{"compound": "Zr2Pd", "space_group": "Fmmm, No. 69", "method": "DFT-LDA", "calculated bandgap energy [eV]": 0.00}
{"compound": "BaSrPCl", "space_group": "R3m", "method": "SG4", "calculated bandgap energy [eV]": 1.27}
{"compound": "LaInS2", "space_group": "P63/mmc", "method": "rev-vdW-DF2", "calculated bandgap energy [eV]": 1.40}
{"compound": "ordered Sc0.25In0.25Al0.5N", "space_group": "C2/m, No. 12", "system": "+2% biaxial strain in the (001) plane", "method": "WC", "calculated bandgap energy [eV]": 1.80}